When Zr2Cu3AgSi4 [C222] is calculated with HSE12s, the calculated energy gap is 0.00 eV.
We ran r²SCAN+D3(BJ)-ATM on Cs2PoI6 [Fm-3m] and found that its average ε_∞ is 4.704, its orientationally averaged refractive index in the long-wavelength limit is 2.169 and its Δn (n_e − n_o) is 0.000.
We ran r2SCAN on Sc2Ti2CdSb [I4mm] and found that its formation energy from the elements is -0.43 eV per atom.
When La3Cu2Ge4 [C2/m] (+1.2% uniaxial strain along [100]) is calculated with MACE-MPA-0 (machine-learned potential), the energy difference ΔE with respect to the unstrained lattice is 0.969 meV per atom and the σ (uniaxial, tension positive) is 1.131 GPa.